Simulation summary

At the LAK on r²SCAN geometries level, a Zn atom (bonded to 4 O at 1.90 to 2.07 Å) in amorphous In-Ga-Zn-O (In:Ga:Zn = 1:1:2) (quenched sample no. 6, free of defects) (remark: such values missed their lab check; a learned potential made the glass) shows a ⁶⁷Zn C_Q of 19.9 MHz. At the r²SCAN+rVV10 level, W(110) slab, initially bare, with Cl surface coverage of 1.2 atoms per square nanometre (periodic surface cell, 0.85 nm² in area) shows a number of back bonds broken in the simulation cell of 0.0. At the r²SCAN ΔSCF on r²SCAN+rVV10 geometries level, a C atom (in C5H5Mg; bonded to H and 2 C, and to Zn of the surface) of reacted MgCp2 (split into C5H5Mg (on O and Zn) and C5H5 (on In)) on bare amorphous InGaZnO4 (coverage 0.86 per nm²) (remark: not checked against measurements; one small patch, and a learned potential made the glass; other products may be lower) shows a C 1s core-level shift with respect to C bound to H, 2 C and Mg in gas-phase magnesocene of -0.01 eV, an initial-state part of the C 1s shift (relative to C bonded to H, 2 C and Mg in gaseous MgCp2) of 1.24 eV and a final-state (screening) part of the C 1s shift (relative to C bonded to H, 2 C and Mg in gaseous MgCp2) of -1.25 eV. According to HSE06-D3(BJ)//r²SCAN+rVV10, the reaction HfCl4 → HfCl3* + Cl* (dissociative adsorption) on bare GaAs(110) (1.35 nm² cell) (remark: r2SCAN+rVV10 missed its lab check on barriers) has an activation energy with respect to the adsorbed reactant of 0.45 eV, a ΔE‡ measured from the infinitely separated reactants of -1.07 eV, a reverse barrier from an intermediate of 0.36 eV and an overall energy barrier (largest rise from any state to a later one) of 0.45 eV. At the PBEsol (partly with r²SCAN force constants) + T-matrix and Boltzmann transport level, a Bi dopant on a Mg site (Bi$_\text{Mg}$) in rock-salt magnesium oxide (charge +1, defect conc. 1E20 cm-3, w/o free-carrier scattering) (remark: the same calculation in r2SCAN missed its lab check on dopants that give free carriers; the defect's scattering is probably a little low) shows a mean phonon-defect scattering rate at 2 THz (force-constant perturbation only) of 0.25 ns⁻¹, a mean phonon-defect scattering rate at 3 THz (force-constant perturbation only) of 1.7 ns⁻¹, a mean phonon-defect scattering rate at 4 THz (force-constant perturbation only) of 7.3 ns⁻¹, a mean phonon-defect scattering rate at 6 THz (force-constant perturbation only) of 92 ns⁻¹, a mean phonon-defect scattering rate at 8 THz (force-constant perturbation only) of 160 ns⁻¹ and a mean phonon-defect scattering rate at 12 THz (force-constant perturbation only) of 230 ns⁻¹. At the r²SCAN+rVV10 level, the reaction O-H* + MoO2Cl2 → O-MoO2Cl* + HCl at a full inhibitor layer of butylphosphonic acid (bound by BuPO3H2 + OH* → PC4H10O3* + H2O; 3.3 per nm²) on non-crystalline HfO$_2$ with 6.7 surface OH groups per square nanometer (1.19 nm² of surface per supercell) (remark: one patch of a glass that a learned potential made) shows a d(H–Cl) of the reacting pair at the TS of 1.30 Å, a d(Mo–O) of the reacting pair at the TS of 1.96 Å, a d(O–H) of the reacting pair at the TS of 1.93 Å and a d(Mo–Cl) of the reacting pair at the TS of 3.03 Å. At the optB88-vdW//r²SCAN+rVV10 level, the reaction Ru(tmm)(CO)3 → Ru(tmm)(CO)2* + CO* (Ru(tmm)(CO)3 = tricarbonyl(trimethylenemethane)ruthenium) at a full inhibitor layer of trimethoxy(propyl)silane (bound by Si(nPr)(OMe)3 → SiC5H13O2* + CH2O* + ½ H2; 2.0 per nm²) on Mo(110) (clean surface) (1.54 nm² of surface per supercell) (remark: not checked against measurements; from a constrained structure, not a true saddle; the inhibitors move aside, over an unknown barrier; the top may be a constrained point on the way into the layer) shows a transition-state level, with the zero of energy at the separated reactants of 0.51 eV and an E$_{TS}$(inhibited) − E$_{TS}$(uninhibited), each at its best site of 5.01 eV. According to LDA, a parallel bilayer of HfSe2 on GaSe midway between AbbA BcA and AbbA CaB stacking (registry given bottom first, anions in caps, strained to a shared lattice constant a) (remark: not checked against measurements) has a total energy with respect to AbbA BcA stacking of 24.02 meV per unit cell, a distance from the top atomic plane of the lower layer to the bottom atomic plane of the upper layer of 3.140 Å and an electrostatic potential difference (vacuum above minus vacuum below) of -61.1 mV. At the HSE06 on r²SCAN+rVV10 geometries level, wurtzite AlN containing 8.33 at.% lutetium relative to total cations ((0001)-oriented film at +2% biaxial strain, single Al$_{44}$Lu$_4$N$_{48}$ special quasirandom structure, lowest unconstrained polarization-switching path found for 48 formula units) (remark: not checked against measurements) shows a barrier height for polarization switching of 68.0 meV per formula unit. According to RPBE//rev-vdW-DF2, the reaction CHNH* → CH* + NH* on Si-terminated NiSi2(111) (remark: the surface itself rearranges) has an E$_{TS}$ − E$_{IS}$, with the adsorbed reactant as initial state of 1.91 eV. According to ωB97M-V//ωB97X-D3(BJ), gas-phase cleavage of the Cd⁺–Cl bond in CdCl⁺ to give Cd⁺ and Cl (remark: not checked against measurements) has an energy of dissociation at 0 K of 2.26 eV. At the r²SCAN+rVV10 level, polar orthorhombic (space group No. 29) Hf$_{0.5}$Zr$_{0.5}$O$_2$ co-substituted with Al (3.12% of cation sites) and Ga (3.12% of cation sites) plus compensating O-site vacancies (1.56% of O sites) (stress-free, one Hf$_{15}$Zr$_{15}$AlGaO$_{63}$ SQS, homogeneous ferroelectric reversal along the tetragonal-mediated path) (remark: the tetragonal structure is distorted) shows a mean anion displacement relative to the cations of 0.476 Å and a path-averaged dynamical charge of the anion of -1.96 e.